r2SCAN meta-GGA predicts that the (010) surface of beta-boric oxide has an ionization potential of 8.26 eV.